DFT results

compound, space group, functional, remark, energy of mixing from RuSi and RuHf in the Pm-3m structure [meV/atom]
Ru2HfSi, P4/mmm, MS0, doubtful: the cell and its end members may not have kept one structure, 3.210
Ru4Hf3Si, Im-3m, HSE06, doubtful: it includes the strain energy of another functional's geometry, -3.754